Simulation summary

When KCuP3O9 (space group P1, no. 1) is calculated with r2SCAN+U, the E_form is -2.25 eV/atom.
When Ra2UO2(PO4)2 (space group C2/m, no. 12) is calculated with DFT (r2SCAN), the E_form is -3.08 eV/atom.
We ran DFT (r2SCAN) on Sr3Cu4Zn7 (space group C2/m) and found that its E_form is -0.16 eV/atom.
We ran DFT (r2SCAN) on Ce2MgCu2 (space group P4/mbm, no. 127) and found that its E_form is -0.12 eV/atom.
We ran DFT (r2SCAN) on NiPd3Ge4 (space group Pm) and found that its E_form is -0.36 eV/atom.
When ZnIn4Ga3 (space group C2/m, no. 12) is calculated with DFT (r2SCAN), the E_form is 0.06 eV/atom.
When Li3Y3PaS8 (space group R-3m, no. 166) is calculated with DFT (r2SCAN), the E_form is -2.05 eV/atom.
When Sc2Co6B (space group I4/mmm) is calculated with DFT (r2SCAN), the E_form is -0.18 eV/atom.
We ran DFT (r2SCAN) on Ba2MgPt2In3 (space group Cm) and found that its E_form is -0.76 eV/atom.
We ran DFT (r2SCAN) on FrY2F7 (space group Cmmm, no. 65) and found that its E_form is -4.18 eV/atom.
We ran DFT (r2SCAN) on CsNpO4 (space group P21/c) and found that its E_form is -2.64 eV/atom.
When Ho2Ni2Sn (space group P4/mbm, no. 127) is calculated with DFT (r2SCAN), the E_form is -0.61 eV/atom.
We ran r2SCAN+rVV10 on osmium(VIII) oxide (space group C2/c, no. 15) and found that its E_form is -1.02 eV/atom. As measured, it has a formation enthalpy of -94.2 kcal/mol (yellow, 298 K).
When FrCaBiCl6 (space group P312, no. 149) is calculated with r2SCAN+rVV10, the E_form is -2.00 eV/atom.
When SrCuBr3 (space group Pna21) is calculated with r2SCAN+rVV10, the E_form is -1.56 eV/atom.
We ran r2SCAN+rVV10 on La2PBr2 (space group P-3m1, no. 164) and found that its E_form is -2.07 eV/atom.
We ran DFT (r2SCAN) on YGe2 (space group Cmmm, no. 65) and found that its E_form is -0.65 eV/atom.
We ran r2SCAN+rVV10 on K4CePu3S8 (space group R-3m, no. 166) and found that its E_form is -2.02 eV/atom.
When Na2AlF6 (space group P21/c, no. 14) is calculated with DFT (r2SCAN), the E_form is -2.99 eV/atom.
When CoPt5 (space group C2/m, no. 12) is calculated with DFT (r2SCAN), the E_form is -0.09 eV/atom.
When BaTa3Se6 (space group P63/mcm) is calculated with r2SCAN+rVV10, the E_form is -1.25 eV/atom.
We ran DFT (r2SCAN) on Cr3FePd12 (space group P4/mmm, no. 123) and found that its E_form is -0.15 eV/atom.
We ran DFT (r2SCAN) on Y5NpN6 (space group C2/m) and found that its E_form is -1.90 eV/atom.
When Hf4Co2Al5 (space group P2/m, no. 10) is calculated with DFT (r2SCAN), the E_form is -0.41 eV/atom.
We ran r2SCAN+rVV10 on Na4Ca2SnAs4 (space group Cc, no. 9) and found that its E_form is -0.81 eV/atom.
We ran DFT (r2SCAN) on LaYCu2Ge2 (space group P-3m1) and found that its E_form is -0.76 eV/atom.
When CsZnAsTe3 (space group P21/m, no. 11) is calculated with r2SCAN+rVV10, the E_form is -0.54 eV/atom.
When SnNbF6 (space group C2/m, no. 12) is calculated with DFT (r2SCAN), the E_form is -2.87 eV/atom.
When Tl2Ag(CO3)2 (space group C2/m) is calculated with DFT (r2SCAN), the E_form is -1.09 eV/atom.
When LaPt2GeSi (space group P4/nmm, no. 129) is calculated with DFT (r2SCAN), the E_form is -1.12 eV/atom.
We ran r2SCAN+U on Li4CoAlO6 (space group C2, no. 5) and found that its E_form is -2.09 eV/atom.
We ran DFT (r2SCAN) on Mg2Pd3Si2 (space group R3m, no. 160) and found that its E_form is -0.56 eV/atom.